Within DFT (r2SCAN), wurtzite GaN with Mg on 8.33% of the cation sites and Ta on 4.17% of the cation sites (stress-free, one quasi-random Ga42Mg4Ta2N48 cell, single domain) (remark: not checked against measurements) is found to have a piezoelectric coefficient e33 of 0.86 C m⁻², a piezoelectric coefficient e31 of -0.40 C m⁻², a piezoelectric coefficient e15 of -0.26 C m⁻² and an effective e31 of a clamped film of -0.64 C m⁻².
wurtzite AlN with Mg on 16.7% of the cation sites and Hf on 16.7% of the cation sites (stress-free, one quasi-random Al32Mg8Hf8N48 cell, single domain) was studied in hybrid DFT (HSE06) (remark: not checked against measurements), where its piezoelectric coefficient e33 equals 2.39 C m⁻², its piezoelectric coefficient e31 equals -0.67 C m⁻², its piezoelectric coefficient e15 equals -0.28 C m⁻² and its effective e31 of a clamped film equals -1.95 C m⁻².
Within DFT (r2SCAN), (Be, Si)-codoped w-GaN with Be on 25% and Si on 25% of cation sites (unstressed single-domain crystal, disorder represented by a single Ga24Be12Si12N48 quasirandom cell) (remark: not checked against measurements) is found to have a piezoelectric coefficient e33 of 0.46 C m⁻², a piezoelectric coefficient e31 of -0.18 C m⁻², a piezoelectric coefficient e15 of -0.11 C m⁻² and an effective e31 of a clamped film of -0.29 C m⁻².
Within r2SCAN+rVV10, Ca-doped polar orthorhombic ZrO2 (Pca2₁) with Ca on 6.25% of cation sites and charge-compensating vacancies on 3.12% of O sites (no applied stress, random alloy modelled by one Zr30Ca2O62 SQS, single-domain, axis convention: 1 the longest axis, 3 parallel to P on the fluorite-referenced branch) (remark: not checked against measurements; the polar phase is strongly distorted) is found to have a piezoelectric coefficient e33 of 0.31 C m⁻², a piezoelectric coefficient e31 of 1.44 C m⁻², a piezoelectric coefficient e32 of -1.01 C m⁻², a piezoelectric coefficient e15 of 0.23 C m⁻² and a piezoelectric coefficient e24 of 0.89 C m⁻².
Within hybrid DFT (HSE06), (Be, Ge)-codoped w-AlN with Be on 12.5% and Ge on 12.5% of cation sites (unstressed single-domain crystal, disorder represented by a single Al36Be6Ge6N48 quasirandom cell) (remark: not checked against measurements) is found to have a piezoelectric coefficient e33 of 1.29 C m⁻², a piezoelectric coefficient e31 of -0.50 C m⁻², a piezoelectric coefficient e15 of -0.27 C m⁻² and an effective e31 of a clamped film of -0.86 C m⁻².
Within DFT (r2SCAN), 6.25 cat% Y-doped polar orthorhombic HfO2 (Pca21) with charge-compensating vacancies on 1.56% of the oxygen sites and dopants sequentially filling neighboring cation layers perpendicular to the c axis (σ = 0, Hf30Y2O63 simulation cell, monodomain, direction 1 = longest axis, direction 3 = +P defined from the fluorite structure) (remark: not checked against measurements) is found to have a piezoelectric coefficient e33 of -1.24 C m⁻², a piezoelectric coefficient e31 of -1.62 C m⁻², a piezoelectric coefficient e32 of -1.46 C m⁻², a piezoelectric coefficient e15 of -0.23 C m⁻² and a piezoelectric coefficient e24 of 0.61 C m⁻².
Within r2SCAN+rVV10, (Li, Ti)-codoped w-AlN with Li on 4.17% and Ti on 8.33% of cation sites (unstressed single-domain crystal, disorder represented by a single Al42Ti4Li2N48 quasirandom cell) (remark: not checked against measurements) is found to have a piezoelectric coefficient e33 of 1.64 C m⁻², a piezoelectric coefficient e31 of -0.57 C m⁻², a piezoelectric coefficient e15 of -0.27 C m⁻² and an effective e31 of a clamped film of -1.14 C m⁻².
Mg-doped polar orthorhombic ZrO2 (Pca2₁) with Mg on 6.25% of cation sites and charge-compensating vacancies on 3.12% of O sites (no applied stress, random alloy modelled by one Zr30Mg2O62 SQS, single-domain, axis convention: 1 the longest axis, 3 parallel to P on the fluorite-referenced branch) was studied in DFT-PBEsol (remark: not checked against measurements), where its piezoelectric coefficient e33 equals -0.79 C m⁻², its piezoelectric coefficient e31 equals -0.17 C m⁻², its piezoelectric coefficient e32 equals -1.29 C m⁻², its piezoelectric coefficient e15 equals 0.01 C m⁻² and its piezoelectric coefficient e24 equals 0.88 C m⁻².
Sn-substituted Pca2₁ Hf0.5Zr0.5O2, 6.25% of cation sites (Hf15Zr15Sn2O64 SQS (one configuration), (001) film, in-plane strain +2% biaxial, single domain, long axis labelled 1, polarization axis labelled 3 with its sense taken from the fluorite parent) was studied in r2SCAN+rVV10 (remark: not checked against measurements), where its piezoelectric coefficient e33 equals -2.41 C m⁻², its piezoelectric coefficient e31 equals -3.59 C m⁻², its piezoelectric coefficient e32 equals -2.18 C m⁻², its piezoelectric coefficient e15 equals -0.62 C m⁻² and its piezoelectric coefficient e24 equals 0.44 C m⁻².
Within DFT-PBEsol, wurtzite GaN with Zn on 8.33% of the cation sites and Sn on 8.33% of the cation sites (stress-free, one quasi-random Ga40Zn4Sn4N48 cell, single domain) (remark: not checked against measurements) is found to have a piezoelectric coefficient e33 of 0.88 C m⁻², a piezoelectric coefficient e31 of -0.47 C m⁻², a piezoelectric coefficient e15 of -0.32 C m⁻² and an effective e31 of a clamped film of -0.71 C m⁻².
erbium-doped wurtzite AlN (33.3% of cation sites) (unstressed single-domain crystal, disorder represented by a single Al32Er16N48 quasirandom cell) was studied in r2SCAN+rVV10 (remark: not checked against measurements), where its piezoelectric coefficient e33 equals 2.09 C m⁻², its piezoelectric coefficient e31 equals -0.77 C m⁻², its piezoelectric coefficient e15 equals -0.37 C m⁻² and its effective e31 of a clamped film equals -1.89 C m⁻².
(Ca, Ta)-codoped w-GaN with Ca on 25% and Ta on 12.5% of cation sites (unstressed single-domain crystal, disorder represented by a single Ga30Ca12Ta6N48 quasirandom cell) was studied in DFT (r2SCAN) (remark: not checked against measurements; functionals disagree widely), where its piezoelectric coefficient e33 equals 0.06 C m⁻².
Within DFT (LDA), (Mg, Ge)-codoped w-GaN with Mg on 16.7% and Ge on 16.7% of cation sites (unstressed single-domain crystal, disorder represented by a single Ga32Mg8Ge8N48 quasirandom cell) (remark: not checked against measurements) is found to have a piezoelectric coefficient e33 of 0.92 C m⁻², a piezoelectric coefficient e31 of -0.47 C m⁻², a piezoelectric coefficient e15 of -0.33 C m⁻² and an effective e31 of a clamped film of -0.73 C m⁻².
magnesium-doped wurtzite ZnO (66.7% of cation sites) ((0001)-oriented film at +1% biaxial strain, single Mg32Zn16O48 special quasirandom structure, monodomain) was studied in r2SCAN+rVV10 (remark: not checked against measurements), where its piezoelectric coefficient e33 equals 1.93 C m⁻², its piezoelectric coefficient e31 equals -0.67 C m⁻², its piezoelectric coefficient e15 equals -0.39 C m⁻² and its effective e31 of a clamped film equals -2.17 C m⁻².
In-doped wurtzite AlN (25% of cations replaced), dopants in full columns along [0001] (fully relaxed Al36In12N48 supercell, single-domain) was studied in DFT (r2SCAN) (remark: not checked against measurements), where its piezoelectric coefficient e33 equals 1.34 C m⁻², its piezoelectric coefficient e31 equals -0.57 C m⁻², its piezoelectric coefficient e15 equals -0.35 C m⁻² and its effective e31 of a clamped film equals -0.97 C m⁻².
La-doped polar orthorhombic ZrO2 (Pca2₁) with La on 6.25% of cation sites and charge-compensating vacancies on 1.56% of O sites (no applied stress, random alloy modelled by one Zr30La2O63 SQS, single-domain, axis convention: 1 the longest axis, 3 parallel to P on the fluorite-referenced branch) was studied in r2SCAN+rVV10 (remark: not checked against measurements), where its piezoelectric coefficient e33 equals -1.68 C m⁻², its piezoelectric coefficient e31 equals -1.65 C m⁻², its piezoelectric coefficient e32 equals -1.93 C m⁻², its piezoelectric coefficient e15 equals -0.29 C m⁻² and its piezoelectric coefficient e24 equals 0.68 C m⁻².